CrNi5 (Cmmm, #65)
functional: r2SCAN
Cr magnetic moment: 2.40 μB

Ag2PtF6 (P42/mnm, #136)
functional: r2SCAN
band gap pressure coefficient: -41.6 meV/GPa
calculated hydrostatic deformation potential of the gap (dE_g/dlnV): 2.09 eV
calculated dE_g^dir/d ln V: 1.98 eV
bulk modulus of elasticity: 50.3 GPa